Computed values

formula	system	functional	remark	Hirshfeld charge on the Te atom [e]	Hirshfeld charge on the lone H on the central Te [e]	Hirshfeld charge on the tert-butoxo ligand [e]	Hirshfeld spin population on the Te atom	Hirshfeld spin population on the lone H on the central Te	Hirshfeld spin population on the tert-butoxo ligand
gaseous TeH(OtBu)⁺	doublet, cation of: (tert-butoxo)hydridotellurium	ωB97X-D3(BJ)	the ion is at best metastable	0.72	0.07	0.21	0.72	0.01	0.27